a vacuum-separated Hf0.5Zr0.5O2 (110) slab containing 6 cation planes and constructed from the tetragonal structure (space group P42/nmc) (indexed on a 3.6 × 3.6 × 5.2 Å cell, Hf and Zr in alternate planes, at +1.5% biaxial strain, bare, held to its symmetry) was studied in HSE06 on r2SCAN+rVV10 geometries (remark: not checked against measurements; keeps its phase only while its symmetry is held; the k-mesh can miss a band edge), where its ionization energy averaged over both surfaces equals 7.94 eV, its E_vac − E_CBM averaged over both faces equals 3.20 eV and its calculated bandgap energy (counting any surface states) equals 4.74 eV.
Within r2SCAN+rVV10, a free-standing (100) film of 8 cation layers cut from polar orthorhombic (Pmn21) HfO2 (indexed on a 3.4 × 5.1 × 3.8 Å cell, bare) (remark: the same calculation in HSE06 missed its lab check; the k-mesh can miss a band edge) is found to have an E_vac − E_VBM(bulk) averaged over both surfaces of 5.75 eV.